First-principles data

| formula | symmetry | system | theory | remark | result |
|---|---|---|---|---|---|
| m-HfO2 | - | F_i-H_i complex, charge +1, spin 1/2, about C1 symmetry, nucleus: H with 1 O at 0.97 Å and 1 Hf at 2.41 Å, part of the defect, 4.39 Å from the atom with the most spin | PBEsol on HSE06 geometries | - | isotropic hyperfine constant a of the ¹H nucleus 0.29 MHz; ¹H anisotropic hyperfine constant b (A∥ = a + 2b) 0.78 MHz; N↑ − N↓ in the atom's Voronoi cell 0.000 electrons |
| SnCl4 on the (101) face of low-cristobalite SiO2 bearing 4.9 single silanol groups per nm² | - | associative (non-dissociative) adsorption at 0.61 nm⁻² | r2SCAN+rVV10 | - | surface distortion energy 0.17 eV; adsorbate distortion energy 0.33 eV; interaction energy of the deformed adsorbate and surface -1.15 eV; non-local van der Waals contribution to the adsorption energy -0.30 eV; ΔZPE of adsorption 0.02 eV; highest harmonic wavenumber of the adsorbate 385 cm^-1 |
| atomic F adsorbed on clean Cu(111) | - | adsorbate density 1.14 nm^-2 | rev-vdW-DF2 | - | shortest bond from adsorbate F to surface Cu 2.08 Å |
| otherwise hydrogen-covered GaN(0001) surface | - | reaction C2H5* → H* + C2H4(g) (β-hydride elimination; the group's β H atom goes to a surface Ga atom that is two bonds from its site) at two neighbouring top atoms (Ga-C2H5 and Ga-H), 75% H coverage of the top-layer atoms, lateral cell area 1.05 nm² | r2SCAN+rVV10 | - | d(H-Ga) of the new bond, product 1.55 Å |
| amorphous indium gallium zinc oxide with an atomic ratio of In:Ga:Zn = 5:1:3 | - | In atom (bonded to 6 O; 2.93 Å from the defect) at interstitial H (charge -1; as a hydroxyl; nearest metals Zn at 2.4 Å, In at 2.5 Å, In at 2.6 Å, In at 2.9 Å and In at 3.1 Å) | r2SCAN meta-GGA | such values missed their lab check, which had only other elements; a learned potential made the glass; it may ionize in a larger cell; metals trap two of the electrons, and in HSE06 such forms are almost never as stable as charge +1; includes a lasting rearrangement of the glass | quadrupole coupling constant C_Q of ¹¹⁵In 117 MHz; electric field gradient asymmetry parameter 0.72 |
| MoBr2⁻ formation by gas-phase elimination of atomic O from MoOBr2⁻ | - | - | ωB97M-V//ωB97X-D3(BJ) | not checked against measurements | dissociation energy (T = 0 K) 6.21 eV |
| perovskite phase of SrTiO3 | - | (111) film clamped to the lattice of SrNbO3, space group Cc, pseudocubic axes a ≤ b ≤ c | r2SCAN+rVV10 | this method missed its lab check; the cell is polar, so this may be a frozen ferroelectric's response; r2SCAN+rVV10 missed a lab check of how strain shifts anatase's soft mode; omits the quantum motion that keeps real SrTiO3 non-polar | soft phonon frequency for polarization along a 51 cm^-1; soft-mode frequency along the b axis 57 cm^-1; soft-mode wavenumber along c 57 cm^-1; soft-mode fraction of the ionic dielectric constant along a 0.12; proportion of the ionic dielectric response along b arising from the soft phonon 0.27; c-axis soft-mode contribution normalized to the c-axis ionic dielectric constant 0.29 |
| a single W adatom at an A step (with a square microfacet) of Ru(0001) | - | - | transition-state theory on r2SCAN+rVV10 with PBEsol's prefactor | this method missed its lab check on barriers; the adatom is metastable, as it's lower once it enters or rearranges the surface; the slab's magnetism may be an artefact | rate constant k(25 °C) per path for terrace hops 58 s⁻¹; rate constant k(100 °C) per path for terrace hops 7900 s⁻¹; rate constant k(250 °C) per path for terrace hops 2.1e+06 s⁻¹; rate constant k(400 °C) per path for terrace hops 4.7e+07 s⁻¹ |
| Ir(111) surface with a 1/4 ML (2×2) oxygen overlayer in fcc hollow sites | - | C atom (bonded to F and 2 C, and to Ir of the surface; one of 2 alike) of intact adsorbed hexafluorobutadiene, 0.98 nm⁻² coverage | r2SCAN ΔSCF on r2SCAN+rVV10 geometries | its lab check passed, but had no case like this; at best metastable, as a reacted form is lower; a bond of the surface opens | BE(C 1s) relative to the Fermi edge with single-line experimental calibration 286.23 eV |
| isolated Pd⁰–La⁰ atom pair | - | lowest-energy state found, with respect to the isolated atoms | scalar-relativistic MP2 | not checked against measurements | interatomic potential at 0.6 Å 1937.3 eV; interatomic potential at 0.7 Å 1120.9 eV; interatomic potential at 0.8 Å 691.2 eV; interatomic potential at 0.9 Å 429.4 eV; interatomic potential at 1 Å 263.3 eV; interatomic potential at 1.1 Å 161.2 eV |
| sublimation 1/2 Zr2(C6H18N4Si)2(NMe2)4(s) → ZrC10H30N6Si(g) (C6H18N4Si has SMILES CN(C)[Si]([N-2])(N(C)C)N(C)C) | - | molecular solid crystallizing in C2/c, primitive cell containing 2 formula units | r2SCAN-D4//rev-vdW-DF2 | the same calculation in rev-vdW-DF2 missed its lab check on differences between like compounds | static sublimation energy without vibrational contributions 277.8 kJ mol⁻¹; enthalpy of sublimation at 298 K 274.3 kJ mol⁻¹ |
| rock-salt GaN doped with 33.3 at.% Y (cation basis) | - | zero stress, one Ga32Y16N48 special quasirandom structure (SQS) | r2SCAN+rVV10 | not checked against measurements | a-axis length 4.558 Å |
| the gas-phase reaction MoCl5 + Si(OH)2(OSiH3)2 → Mo(OSi(OH)(OSiH3)2)Cl4 + HCl | - | second reactant: a molecular model of a geminal silanol; surface modeled: silica | r2SCAN-D4//ωB97X-D3(BJ) | not checked against measurements | H(products) − H(reactants) at 298 K -40.8 kJ mol⁻¹ |
| Al3Sc | Pm-3m | I_i, I pushes one Al aside and takes its lattice position, I2 atmosphere at 1 bar, barring compound formation | PBEsol on rescaled r2SCAN geometries | not checked against measurements; the small cell strains the interstitial, raising its energy | base-10 logarithm of the solid solubility of iodine at 100 °C in atoms per matrix atom -74.6; base-10 logarithm of the solid solubility of iodine at 400 °C in atoms per matrix atom -43.3; base-10 logarithm of the solid solubility of iodine at 800 °C in atoms per matrix atom -28.7 |
| gas-phase dissociative ionization e⁻ + PCl2(NHtBu) → PCl2⁺ + NHtBu + 2 e⁻ | - | - | ωB97M-V//ωB97X-D3(BJ) | not checked against measurements | thermodynamic threshold energy at 0 K 11.85 eV |
| diamond cubic Si | - | Fe_i, lowest formation energy configuration for each q | r2SCAN meta-GGA | - | Ω_rel at q = 0 0.2 Å3; biaxial strain coefficient of the formation energy, (001) plane, tensile strain positive, charge state q = 0 -2 meV/%; dE_f/dε (uniaxial stress ∥ [110], tensile ε > 0, q = 0) -1 meV/% |
| conversion of surface-bound cyclo[CH(O)CHCHCHCHCH] to cyclo[CCHCH(O)CHCHCH] by O adatoms, with OH* as co-product, on Rh(211) | - | - | rev-vdW-DF2 | this method missed its lab check; a lower minimum lies just before the saddle | activation barrier from reactants adsorbed at infinite separation 1.03 eV |
| C | Fd-3m | tensile axis ∥ [110], all other σij = 0 | r2SCAN meta-GGA | past the first instability in r2SCAN | transverse strain along [001] at 20% tensile strain -1.8 %; transverse strain along [001] at 22.5% tensile strain -1.9 %; transverse strain along [001] at 25% tensile strain -2.1 %; transverse strain along [001] at 27.5% tensile strain -2.3 %; transverse strain along [001] at 30% tensile strain -2.6 % |
| a 6-atom Ti cluster on bare TiN(100) | - | lowest form found, unreacted with the surface | GGA-PBEsol | the same calculation in r2SCAN+rVV10 missed its lab check; a larger cell may hold a lower, longer shape; its magnetic state differs between methods | per-atom dissociation energy of the supported cluster into isolated adatoms 1.57 eV; E_detach (one atom to an isolated adatom) 2.31 eV; E_f/atom, referenced to the bulk metal 0.81 eV; Eb/n relative to isolated gas-phase atoms (positive = bound) 5.02 eV; energy required to break up into separate 4- and 2-atom clusters on the surface 2.01 eV; energy required to break up into separate 3- and 3-atom clusters on the surface 3.20 eV |
| H-elimination step cyclo[CH(SiH)CHCHCHCH]* → cyclo[CH(Si)CHCHCHCH]* + H* on a NiSi(111) slab with Ni/Si termination | - | - | RPBE//rev-vdW-DF2 | not checked against measurements | ΔrE for separately adsorbed species -0.76 eV |
| reaction [SnCl(H2O)3]⁺ + Cl⁻ ⇌ [SnCl2(H2O)2] + H2O in aqueous solution | - | - | r2SCAN-D4/SMD//B3LYP-D4 with no outer waters | the same calculation in ωB97M-V/SMD missed its lab check; the method's mean absolute error on like measurements is 8.8 log units | base-10 logarithm of the binding constant K at 25 °C 10.5 |
| B33 HfPt | Cmcm | r2SCAN structure, axes a < c < b | r2SCAN + Boltzmann transport with a constant relaxation time | this method missed its lab check on Hall coefficients for a constant mean free path; the lattice has imaginary phonons at 295 K in one or more functionals | ordinary Hall coefficient R0 at 295 K in a weak field parallel to a (negative for electron-like carriers) -7.23 ×10⁻¹⁰ m³/C; low-field ordinary Hall constant at 295 K for a field applied along the b direction (positive if hole-like) -2.13 ×10⁻¹⁰ m³/C; ordinary Hall resistivity per unit field ρH/B at 295 K for weak B along c (negative for electron-like conduction) -2.87 ×10⁻¹⁰ m³/C; ordinary RH at 295 K (low-field limit, directional average, negative if electron-like) -4.08 ×10⁻¹⁰ m³/C |
| substitutional P on the Al site at the Al3Sc(111)/Ti(0001) coincidence interface | - | one impurity atom per 0.87 nm², near-coincidence match of 1:4 surface cells, in-plane rotation 0°, misfit accommodated by straining the titanium -1.6% and -1.6% | r2SCAN meta-GGA | not checked against measurements; an idealized interface, with no sites tried inside the Ti; a lower structure may exist; a lower, rearranged form isn't counted; the conductor would break within itself first | free-surface segregation energy from a substitutional site in bulk Al3Sc (negative if bound) (solute on the Ti fracture surface) -1.33 eV |
| gas-phase ion-pair formation e⁻ + GeMeF2 → GeF2⁻ + CH3⁺ + e⁻ | - | - | CCSD(T)//ωB97X-D3(BJ) | not checked against measurements | thermodynamic threshold energy at 0 K 10.08 eV |